Simulation summary

According to LDA, cubic ordered Mg0.25Zn0.75S in P-43m has a mixing enthalpy with respect to F-43m ZnS and F-43m MgS of 17.76 meV/atom.